First-principles data

With GGA-PBEsol, we obtain for Na2PH (space group I4mm) a bulk modulus of 22 GPa.
Calculations on monoclinic Al$_5$CuPt$_2$ (space group Pm) with MACE-MPA-0 (machine-learned potential) (remark: doubtful: it relaxed to a cell whose proportions differ from the given one's by over 8%) yield a bulk modulus of 135 GPa.
Calculations on Cd3Te2Cl2 (space group I213) with PBE0-1/3+SOC yield a bulk modulus of 17 GPa.
With PET-MAD-S 1.6 (machine-learned potential), we obtain for Fr2BaPbF6 (space group R3) a bulk modulus of 36 GPa.